Computed values

With HSE06, we obtain for a defect pair of a B atom occupying a Ga lattice site and a vacant Ga site in wurtzite GaN (#186) (charge 0, spin 3/2, about C1 symmetry, nucleus: N with 3 Ga at 1.92 to 1.94 Å, 3.91 Å from the atom with the most spin) a net p spin on the atom (in its PAW sphere) of 0.519 electrons. Calculations on a Ru atom occupying a Hf lattice site in monoclinic HfO₂ (#14) (charge 0, spin 1, about C1 symmetry, nucleus: O with 1 Ru at 1.92 Å and 2 Hf at 2.07 to 2.16 Å, 1.92 Å from the atom with the most spin) with HSE06 yield a net p spin on the atom (in its PAW sphere) of 0.069 electrons. With HSE06, we obtain for a defect pair of an Al atom occupying a Si lattice site and O in an interstitial position in beta-Si₃N₄ (charge 0, spin 1/2, about C1 symmetry, nucleus: N with 2 Si at 1.73 to 1.74 Å and 1 Al at 1.84 Å, 2.33 Å from the atom with the most spin) a net p spin on the atom (in its PAW sphere) of 0.269 electrons. With HSE06, we obtain for a N-on-Al antisite in wurtzite AlN (charge -1, spin 1/2, about Cs symmetry, nucleus: N with 1 N at 1.45 Å and 3 Al at 1.92 to 2.06 Å, 1.45 Å from the atom with the most spin, mean of 2 alike) a net p spin on the atom (in its PAW sphere) of 0.057 electrons. Calculations on a defect pair of a P atom occupying a Si lattice site and H in an interstitial position in quartz (SiO₂) (#154) (charge +1, spin 1/2, about C1 symmetry, nucleus: O with 1 P at 1.51 Å and 1 Si at 1.65 Å, 1.51 Å from the atom with the most spin) with HSE06 (remark: this charge is never the stable one) yield a net p spin on the atom (in its PAW sphere) of 0.082 electrons. With HSE06, we obtain for a defect pair of a vacant Al site and H in an interstitial position in alpha-Al₂O₃ (#167) (charge -1, spin 1/2, about C1 symmetry, nucleus: O with 3 Al at 1.87 to 1.94 Å, with the most spin) a net p spin on the atom (in its PAW sphere) of 0.633 electrons. Calculations on Sn on In's site next to a vacancy of Ga in InGaZnO4 (P2/m) (Ga and Zn ordered in rows, charge -1, spin 1/2, on the In site with 6 O at a mean 2.19 Å, about C1 symmetry, nucleus: O with 2 Zn at 1.97 to 1.98 Å and 1 Ga at 2.14 Å, with the most spin) with HSE06 yield a net p spin on the atom (in its PAW sphere) of 0.697 electrons. Calculations on N in an interstitial position in HfZrO₄ (#7) (polar orthorhombic phase, Hf and Zr in alternate (001) planes, charge +2, spin 1/2, about C1 symmetry, nucleus: O with 1 N at 1.37 Å, 2 Hf at 2.25 to 2.27 Å and 1 Zr at 2.54 Å, 1.37 Å from the atom with the most spin) with HSE06 yield a net p spin on the atom (in its PAW sphere) of 0.075 electrons. With HSE06, we obtain for a Si-on-Hf antisite in HfSiO₄ (#141) (charge -1, spin 1/2, about C1 symmetry, nucleus: O with 1 Si at 1.60 Å and 1 Hf at 2.15 Å, 2.41 Å from the atom with the most spin) a net p spin on the atom (in its PAW sphere) of 0.039 electrons. Calculations on a Ge atom occupying a Zr lattice site in baddeleyite (ZrO₂) (charge -1, spin 1/2, about C1 symmetry, nucleus: O with 3 Zr at 2.08 to 2.19 Å, 2.57 Å from the atom with the most spin) with HSE06 (remark: this charge is never the stable one) yield a net p spin on the atom (in its PAW sphere) of 0.023 electrons. With HSE06, we obtain for a native O interstitial in bixbyite In₂O₃ (#206) (charge +1, spin 1/2, about C1 symmetry, nucleus: O with 1 O at 1.32 Å and 2 In at 2.18 to 2.32 Å, part of the defect and with the most spin) a net p spin on the atom (in its PAW sphere) of 0.461 electrons. With HSE06, we obtain for an oxygen–silicon divacancy in sinoite (Si₂N₂O) (charge -3, spin 1/2, about C1 symmetry, nucleus: O with 2 Si at 1.63 Å, 3.83 Å from the atom with the most spin) a net p spin on the atom (in its PAW sphere) of 0.002 electrons. With HSE06, we obtain for a Fe atom occupying a Ga lattice site in β-Ga₂O₃ (charge +1, spin 2, on the Ga site with 6 O at a mean 2.00 Å, about C1 symmetry, nucleus: O with 1 Fe at 1.87 Å and 2 Ga at 1.88 Å, 1.87 Å from the atom with the most spin) (remark: the ground state is unsure) a net p spin on the atom (in its PAW sphere) of 0.033 electrons. With HSE06, we obtain for a defect pair of a N atom occupying an O lattice site and a vacant O site in zincite (ZnO) (charge 0, spin 1/2, about Cs symmetry, nucleus: O with 4 Zn at 1.94 to 1.99 Å, 1.94 Å from the atom with the most spin, mean of 2 alike, the higher in isotropic coupling's size of 2 such) (remark: this charge is never the stable one) a net p spin on the atom (in its PAW sphere) of 0.018 electrons. With HSE06, we obtain for an O-vacancy complex in diamond (C) (charge -1, spin 3/2, about Cs symmetry, nucleus: O with 2 C at 1.42 Å, part of the defect, 2.05 Å from the atom with the most spin) (remark: the ground state is unsure) a net p spin on the atom (in its PAW sphere) of 0.093 electrons. With HSE06, we obtain for a Mg atom occupying a Ti lattice site in rutile (TiO₂) (charge -1, spin 1/2, about Cs symmetry, nucleus: Ti with 6 O at 1.84 to 2.08 Å, 2.08 Å from the atom with the most spin) (remark: this charge is never the stable one) a net p spin on the atom (in its PAW sphere) of -0.003 electrons and a net d spin on the atom (in its PAW sphere) of -0.018 electrons. Calculations on a B atom occupying a Mg lattice site in periclase (MgO) (charge 0, spin 1/2, about C3v symmetry, nucleus: O with 6 Mg at 2.04 to 2.13 Å, 4.18 Å from the atom with the most spin, mean of 6 alike) with HSE06 yield a net p spin on the atom (in its PAW sphere) of 0.001 electrons. Calculations on a F atom occupying an O lattice site in α-quartz GeO₂ (charge 0, spin 1/2, about C1 symmetry, nucleus: O with 2 Ge at 1.74 to 1.77 Å, 1.77 Å from the atom with the most spin) with HSE06 (remark: this charge is never the stable one) yield a net p spin on the atom (in its PAW sphere) of 0.097 electrons.